| formula | symmetry | system | method | surface energy [J/m2] |
|---|---|---|---|---|
| La1 Ni1 | Cmcm | (110) surface plane, terminated by La over Ni | r²SCAN | 1.07 |
| rock-salt neodymium nitride | - | (311) surface plane, terminated by half a layer of Nd over N | r²SCAN | 1.38 |